Calculated properties

Formula	Space group	Case	Theory	Result
Ba2HFI2	P-4m2, #115	in the unit cell of Ba2HFBr2	DFT-LDA	calculated band gap 3.24 eV
antiperovskite Ca3NBi	Pm-3m, #221	under an applied pressure of 0.5 GPa	PET-OMAD-S (machine-learned potential)	mean lattice thermal conductivity at 300 K 4.342 W/(m K); mean lattice thermal conductivity at 300 K with a single isotope of each element 4.391 W/(m K)
MoSiB4	Immm	-	GGA-PBEsol	lowest optical phonon at the zone centre (negative if imaginary) -145.9 cm⁻¹
Zr4PdPt	P4/mmm	-	PET-OMat-S (machine-learned potential)	formation energy -0.60 eV/atom